DFT results

At the r²SCAN level, Cu replacing Co at the Σ3 (112)[1-10] symmetrical tilt grain boundary in C1 CoSi2 (Co substitutional site, 1.2 Å off the boundary plane, 1 solute/1.04 nm²) (remark: not checked against measurements) shows a ΔE_seg from a substitutional site in bulk CoSi2 (negative = attractive) of 0.11 eV.
According to r²SCAN, substitutional Cl on the Co site at the coincidence-site interface of Si-terminated CoSi2(111) and Ta-terminated WC-structured TaN(0001) (solute replacing the most compressed Co atom, one per 0.86 nm², 7:12 surface-cell coincidence, 10.9° rotation, strain on TaN -2.2% and -2.2%) (remark: not checked against measurements; an idealized interface, with no sites tried inside the TaN) has a ΔE_seg from a substitutional site in bulk CoSi2 (negative = attractive) of 0.75 eV.